Calculated properties

DFT-r2SCAN run on monoclinic Cu₃O₂(BO₃) (P2₁/c) finished: G = 43 GPa, Young's modulus E = 106 GPa